Simulation summary

A Ga atom (bonded to 4 O; 3.73 Å from the defect) at interstitial H (charge -1; as H on metal; nearest metals Zn at 1.7 Å, Zn at 1.8 Å, Zn at 2.8 Å, Zn at 3.3 Å and Zn at 3.4 Å) in gallium zinc oxide (amorphous, 1 Ga per 5 Zn) was studied in LAK on r2SCAN geometries (remark: such values missed their lab check; a learned potential made the glass; usually not the lowest form at this charge; the sign means little, as η is near 1), where its ⁷¹Ga C_Q equals -9.9 MHz.
Within DFT (r2SCAN), a Ga atom (bonded to 4 O; 2.40 Å from the defect) at interstitial H (charge +1; as a hydroxyl; nearest metals Ga at 2.3 Å, Ga at 2.4 Å, Zn at 2.5 Å, Zn at 2.9 Å and Ga at 3.1 Å) in a-InGaZnO (In:Ga:Zn = 1:3:2) (remark: such values missed their lab check; a learned potential made the glass; includes a lasting rearrangement of the glass) is found to have a ⁷¹Ga C_Q of -12.3 MHz and an electric-field-gradient (EFG) asymmetry η of 0.81.